Calculated properties

KTaOBr4 in C2 by r²SCAN+rVV10 => unsigned quadrupole coupling constant (QCC) of Ta 4451 MHz, highest Ta NQR frequency 953 MHz, Vzz(O) -0.96 ×10²¹ V/m², O quadrupolar asymmetry parameter ηQ 0.65, unsigned quadrupole coupling constant (QCC) of O 0.596 MHz, highest O NQR frequency 0.167 MHz
Ca3Hf2TaN6 in C2/m by DFT (r2SCAN) => unsigned quadrupole coupling constant (QCC) of Ta 729 MHz, highest Ta NQR frequency 156 MHz
C13H20ClGaN2O2 in P-1 by r²SCAN+rVV10 => unsigned quadrupole coupling constant (QCC) of Cl 28.2 MHz, highest Cl NQR frequency 14.2 MHz
EuZnSbF in P4/nmm by DFT (r2SCAN) => unsigned quadrupole coupling constant (QCC) of Zn 4.05 MHz, highest Zn NQR frequency 1.22 MHz, Vzz(Sb) 1.36 ×10²¹ V/m², Sb quadrupolar asymmetry parameter ηQ 0.11, unsigned quadrupole coupling constant (QCC) of Sb 17.8 MHz, highest Sb NQR frequency 5.33 MHz
rorisite (CaClF) in P4/nmm by DFT (r2SCAN) => unsigned quadrupole coupling constant (QCC) of Cl 4.37 MHz, highest Cl NQR frequency 2.19 MHz, Vzz(F) 0.60 ×10²¹ V/m², F quadrupolar asymmetry parameter ηQ 0.00
PrOI in P4/nmm by r²SCAN+rVV10 => unsigned quadrupole coupling constant (QCC) of I 92.7 MHz, highest I NQR frequency 27.8 MHz
LiLaSbH in P4/nmm by DFT (r2SCAN) => unsigned quadrupole coupling constant (QCC) of La 38.4 MHz, highest La NQR frequency 8.24 MHz, Vzz(Sb) 5.79 ×10²¹ V/m², Sb quadrupolar asymmetry parameter ηQ 0.00, unsigned quadrupole coupling constant (QCC) of Sb 76.0 MHz, highest Sb NQR frequency 22.8 MHz
NaTlZrCl6 in P-31c by r²SCAN+rVV10 => unsigned quadrupole coupling constant (QCC) of Cl 12.0 MHz, highest Cl NQR frequency 6.06 MHz
β-Ni(OH)2 by r²SCAN+U+rVV10 => unsigned quadrupole coupling constant (QCC) of O 7.12 MHz, highest O NQR frequency 2.14 MHz, Vzz(H) 4.26 ×10²¹ V/m², H quadrupolar asymmetry parameter ηQ 0.00, unsigned quadrupole coupling constant (QCC) of H 0.294 MHz, highest H NQR frequency 0.221 MHz
La2NICl2 in C2/m by r²SCAN+rVV10 => unsigned quadrupole coupling constant (QCC) of I 82.5 MHz, highest I NQR frequency 24.6 MHz
C8H16N2NiS2 in C2/c by r²SCAN+rVV10 => unsigned quadrupole coupling constant (QCC) of Ni 58.4 MHz, highest Ni NQR frequency 29.3 MHz, Vzz(S) 20.3 ×10²¹ V/m², S quadrupolar asymmetry parameter ηQ 0.72, unsigned quadrupole coupling constant (QCC) of S 34.1 MHz, highest S NQR frequency 18.5 MHz
MoRu2Zn in P4/mmm by DFT (r2SCAN) => unsigned quadrupole coupling constant (QCC) of Ru 40.9 MHz, highest Ru NQR frequency 12.3 MHz, Vzz(Zn) -0.74 ×10²¹ V/m², Zn quadrupolar asymmetry parameter ηQ 0.00, unsigned quadrupole coupling constant (QCC) of Zn 2.19 MHz, highest Zn NQR frequency 0.656 MHz
MnPdCu2 in P4/mmm by DFT (r2SCAN) => unsigned quadrupole coupling constant (QCC) of Pd 24.5 MHz, highest Pd NQR frequency 7.34 MHz, Vzz(Cu) 2.79 ×10²¹ V/m², Cu quadrupolar asymmetry parameter ηQ 0.39, unsigned quadrupole coupling constant (QCC) of Cu 14.8 MHz, highest Cu NQR frequency 7.61 MHz
C34H28Cl4Cu2N2O8 in P-1 by r²SCAN+rVV10 => unsigned quadrupole coupling constant (QCC) of Cu 94.1 MHz, highest Cu NQR frequency 47.0 MHz
LaCrSbO6 in Cc by r²SCAN+U => unsigned quadrupole coupling constant (QCC) of Cr 31.7 MHz, highest Cr NQR frequency 15.9 MHz, Vzz(Sb) 8.30 ×10²¹ V/m², Sb quadrupolar asymmetry parameter ηQ 0.33, unsigned quadrupole coupling constant (QCC) of Sb 109 MHz, highest Sb NQR frequency 32.1 MHz
La2MgBi5 in Cmmm by r²SCAN+rVV10 => unsigned quadrupole coupling constant (QCC) of Mg 3.42 MHz, highest Mg NQR frequency 0.913 MHz
Ca2Ag4ZnAl3 in P-4m2 by DFT (r2SCAN) => unsigned quadrupole coupling constant (QCC) of Zn 4.70 MHz, highest Zn NQR frequency 1.41 MHz
BaSn3Ge in Cm by DFT (r2SCAN) => unsigned quadrupole coupling constant (QCC) of Ge 23.2 MHz, highest Ge NQR frequency 3.54 MHz
HfMn4Sn in F-43m by DFT (r2SCAN) => unsigned quadrupole coupling constant (QCC) of Mn 44.3 MHz, highest Mn NQR frequency 12.7 MHz, Vzz(Sn) -2.32 ×10²¹ V/m², Sn quadrupolar asymmetry parameter ηQ 0.00
Na2In2IrO6 in C2/m by DFT (r2SCAN) => unsigned quadrupole coupling constant (QCC) of In 178 MHz, highest In NQR frequency 29.6 MHz
Fr2NaMoBr6 in Fm-3m by r²SCAN+U+rVV10 => unsigned quadrupole coupling constant (QCC) of Br 186 MHz, highest Br NQR frequency 93.1 MHz
TiCrP in P-62m by DFT (r2SCAN) => unsigned quadrupole coupling constant (QCC) of Cr 10.8 MHz, highest Cr NQR frequency 5.43 MHz
Y5In2Bi in I4/mcm by DFT (r2SCAN) => unsigned quadrupole coupling constant (QCC) of Bi 23.2 MHz, highest Bi NQR frequency 3.87 MHz
BaPdRuO6 in P312 by DFT (r2SCAN) => unsigned quadrupole coupling constant (QCC) of Ru 68.1 MHz, highest Ru NQR frequency 18.7 MHz, Vzz(O) -8.27 ×10²¹ V/m², O quadrupolar asymmetry parameter ηQ 0.77, unsigned quadrupole coupling constant (QCC) of O 5.12 MHz, highest O NQR frequency 1.41 MHz